ordered LiIn0.5Ga0.5SeTe (space group C2, monoclinic) by r2SCAN → theoretical band gap 2.2 eV
Ba2CaAs2 (space group Ibam, orthorhombic) by PET-OMAD-S (machine-learned potential) → lowest optical phonon at the zone centre (negative if imaginary) 47.53 cm⁻¹
Pb3Ge5Se2Te6 (space group Cm) by PET-OMat-S (machine-learned potential) → lowest optical phonon at the zone centre (negative if imaginary) 20.46 cm⁻¹
SnSb3 (space group R-3m, rhombohedral) by HSE06 → density of states within about 0.2 eV of the Fermi level 0.264 states/eV per atom
TiSn3S4Te4 (space group C2, monoclinic), -1.5% biaxial strain in the (100) plane by r2SCAN → density of states within about 0.4 eV of the Fermi level 0.340 states/eV per atom, energy relative to the unstrained cell 1.472 meV/atom, mean in-plane stress, positive in tension -0.559 GPa
PdHg2Zn2 (space group R-3m, rhombohedral) by PBEsol → reflectance at 589 nm 60.31 %, refractive index at 589 nm 2.500, extinction coefficient at 589 nm 3.598
zinc hexafluorostannate (space group R-3, rhombohedral) by PET-MAD-S 1.6 (machine-learned potential) → bulk modulus 28 GPa
AlInS2 (space group R3m) by HLE17 → mean electron effective mass 0.33 m_e
CaAgGa6 (space group P4/mmm, tetragonal), at 5 GPa by PBEsol → volume 18 Å³/atom
CuAgC4N6 (space group Amm2, orthorhombic) by HSE06 → theoretical smallest direct gap 3.628 eV
Rb3CrO8 (space group I-42m, tetragonal), on the lattice of K3CrO8 by r2SCAN → net magnetic moment 0.1 μB/atom
BeCd3TeSe3 (space group R3m) by HSE06 → lattice constant a 8.440 Å, lattice constant c 10.49 Å, density 5.471 g/cm³, mean distance to the nearest neighbour 2.443 Å
EuHg (space group Pm-3m), started as CsCl type by HSE06 (remark: doubtful: it includes the strain energy of another functional's geometry) → formation energy -0.5 eV/atom
Ir2PbGa2 (space group P63/mmc, hexagonal) by PBEsol → bulk modulus 134 GPa
KGeBiI6 (space group P312, trigonal) by PBEsol → elastic constant C33 10.02 GPa, elastic constant C44 4.15 GPa, Poisson's ratio (Hill average) 0.336, longitudinal speed of sound in a polycrystal 1.875 km/s, transverse speed of sound in a polycrystal 0.932 km/s, elastic Debye temperature 88.65 K
Ga6AlN3As4 (space group R3m, rhombohedral) by PBEsol → density of states within about 0.4 eV of the Fermi level 0.283 states/eV per atom